Within GLLB-SC, Ga7BP8 in Pm is found to have an average electron effective mass of 0.27 m0.
Within PBEsol, SrPb2Zr2Nb2O12 in R-3m is found to have an average electron effective mass of 0.53 m0.
Within r2SCAN+D3(BJ), orthorhombic tridymite (SiO2) in C2221 is found to have an average electron effective mass of 0.54 m0. Measurements on SiO2 (amorphous) find an electron mass of 0.5 m_e (film, tunnelling effective mass, thermally grown thin oxide, Fowler-Nordheim tunnelling).
Ba3ZrTi2O9 in Cmm2 was studied in r2SCAN, where its average electron effective mass equals 0.70 m0.
InCu7O4 in C2/m (+3.6% biaxial strain in (001), no Poisson relaxation) was studied in optB88-vdW, where its average electron effective mass equals 1.00 m0.
Within PBEsol, GeSc4Te7 in P-3m1 is found to have an average electron effective mass of 0.65 m0.
SnSi5C6 in Cm (-1% biaxial strain in the (001) plane) was studied in PBE, where its average electron effective mass equals 0.30 m0.
4H-Si was studied in GFN1-xTB (tight binding), where its average electron effective mass equals 0.37 m0. Measurements on Si (phase not stated) find an electron mass of 0.19 m_e (light electrons (smaller of two masses)).
natrite (Na2CO3) (+2.4% (100) biaxial strain) was studied in PBE, where its average electron effective mass equals 0.61 m0.
Within PBE+D3(BJ), GeSiC2 in P-6m2 is found to have an average electron effective mass of 0.40 m0.
HfSnS4 in P-3m1 (ε_[11-20] = -1.6%, uniaxial) was studied in rev-vdW-DF2 (remark: doubtful), where its average electron effective mass equals 0.44 m0.
Sn2S3Se in P3m1 (-0.5% (0001) biaxial strain) was studied in PBE+D3(BJ), where its average electron effective mass equals 0.34 m0.
Within PBE, B1 SrS is found to have an average electron effective mass of 0.43 m0.
Sn8S3Se3Te2 in Pm was studied in revTPSS, where its average electron effective mass equals 0.20 m0.
SnSiC2 in R3m was studied in r2SCAN, where its average electron effective mass equals 0.31 m0.
GeSi5N8 in Pm was studied in MS2, where its average electron effective mass equals 0.43 m0.
Within WC, a 2D sheet of ZrSSe (+3% in-plane biaxial strain) is found to have an average electron effective mass of 0.51 m0.
Within PBEsol, LaYAl2O6 in P-3m1 is found to have an average electron effective mass of 0.39 m0.
Within r2SCAN, LuScSi2O7 in C2/c (C2 configuration, 33% heteroatomic pairs) is found to have an average electron effective mass of 2.90 m0.
Within PBEsol, YAlO3 in Imma is found to have an average electron effective mass of 0.79 m0.
HfZrTiO6 in P3m1 was studied in PBE, where its average electron effective mass equals 1.95 m0.
Within r2SCAN, BaSrHfZrO6 in F-43m (at the lattice parameters of BaSrHfTiO6) is found to have an average electron effective mass of 0.47 m0.
Sr2HfSnO6 in I4/m was studied in LDA+U (remark: doubtful), where its average electron effective mass equals 0.49 m0.
CdInAlO4 in R3m was studied in revPBE+D3, where its average electron effective mass equals 0.23 m0.
Within r2SCAN, NaLaZr2O6 in P4/mmm is found to have an average electron effective mass of 0.63 m0.
Within PBEsol, YTlOSe in Pmm2 is found to have an average electron effective mass of 0.37 m0.
Within PBEsol, a 2D sheet of SnCdSe2 (uniaxial Δa/a_0 = +0.75%, with a the shortest lattice vector) is found to have an average electron effective mass of 0.31 m0.
PbSrTi2O6 in Fm-3m was studied in PBE, where its average electron effective mass equals 0.61 m0.
Within PBE, ScAgF4 in R-3m is found to have an average electron effective mass of 0.66 m0.
Within rev-vdW-DF2, W2SeTe3 in P-3m1 (remark: doubtful) is found to have an average electron effective mass of 0.54 m0.
Within r2SCAN, In2GaAlS5O in Cm is found to have an average electron effective mass of 0.19 m0.
antifluorite Na2Se in Fm-3m (+2% (110) biaxial strain) was studied in GLLB-SC, where its average electron effective mass equals 0.31 m0.